Calculated properties

Ti4Ir2Co in R-3m / LDA / magnetic moment 0.00 μB/atom
MnRuZnGa in F-43m, spins parallel / optB86b-vdW / magnetic moment 0.79 μB/atom
Fe2Pd3 in Cmcm, spins up-down-up-down / LDA / magnetic moment 0.00 μB/atom
trigonal PbFeTeO<sub>6</sub> in P-31c / PBEsol / magnetic moment 0.22 μB/atom
orthorhombic Pt<sub>3</sub>Fe<sub>4</sub>Mn in Pmm2, on the lattice of MnFe4Ni3 / PBEsol (remark: doubtful) / magnetic moment 0.28 μB/atom
CoAuAl in F-43m / SOGGA (remark: not the ground state) / magnetic moment 0.47 μB/atom
trigonal Rh<sub>2</sub>CaO<sub>6</sub> in P-31m / PBEsol+SOC / magnetic moment 0.25 μB/atom
cubic VTiO<sub>3</sub> in Pm-3m / PBEsol (remark: not the ground state) / magnetic moment 0.34 μB/atom
Sc3CoPt2 in P4/mmm, at 4 GPa / r²SCAN-L (remark: doubtful) / magnetic moment 0.14 μB/atom
cubic Ni<sub>7</sub>Mn in Fm-3m, at 16 GPa / PBEsol / magnetic moment 0.93 μB/atom
tetragonal Ru<sub>2</sub>LaKO<sub>6</sub> in P4/mmm / AM05 (remark: doubtful) / magnetic moment 0.02 μB/atom
MnNi2Ga in P4/mmm / LDA / magnetic moment 1.03 μB/atom [measured: MnNi2Ga (Fm-3m): saturation moment per atom 1 μB (bulk samples)]
orthorhombic PtNiNb in Pma2 / SOGGA / magnetic moment 0.04 μB/atom
monoclinic Ni<sub>2</sub>PdPt<sub>2</sub>Fe<sub>2</sub> in C2/m, +1% uniaxial strain along [001] / PBEsol / magnetic moment 1.15 μB/atom
orthorhombic Ni<sub>6</sub>CoFe in Cmcm / HSE06 / magnetic moment 1.19 μB/atom
hexagonal CdCuCe in P-62m / PBEsol+SOC (remark: doubtful) / magnetic moment 0.01 μB/atom